DFT results

## tetragonal GeO₂, Al_Ge–Al_Ge complex, charge -1, spin 1/2, about Cs symmetry, nucleus: O with 2 Ge at 1.86 to 1.87 Å and 1 Al at 1.87 Å, 2.65 Å from the atom with the most spin, mean of 2 alike
r2SCAN on HSE06 geometries results
remark: in a test radical the isotropic part was over 25% off the all-electron value
¹⁷O isotropic hyperfine coupling constant: -5.01 MHz
electron–nuclear dipolar coupling constant T for ¹⁷O (A∥ = A_iso + 2T): -6.77 MHz